{"formula": "PbCd5S2Se4", "sg": "Cm", "case": "neutral Cd vacancy (V(Cd)) (site 2 of 5), 36 atoms per supercell", "xc": "r²SCAN", "average displacement of first-nearest-neighbor atoms away from the defect site [angstrom]": -0.368, "displacement d_max of the most displaced host atom [angstrom]": 0.918}
{"formula": "Ca3AgAu2PSb2", "sg": "Amm2", "xc": "BEEF-vdW", "remark": "doubtful: the cell and its end members may not have kept one structure", "enthalpy of mixing ΔH_mix from the P-62m end members Ca3Ag3PSb2 and Ca3Au3PSb2 [meV atom⁻¹]": -1.130}